Simulation summary

## Ruddlesden-Popper Sr₂TiO₄ supercell (4 f.u.) in which Pb replaces 2 of the Sr atoms, lowest arrangement found, stress-free, space group P-1
PBEsol results
remark: not checked against measurements
lowest zone-centre optical mode frequency (28-atom cell, LO–TO splitting neglected): 58 cm-1
highest long-wavelength optical phonon frequency (28-atom cell, no longitudinal-transverse splitting): 801 cm-1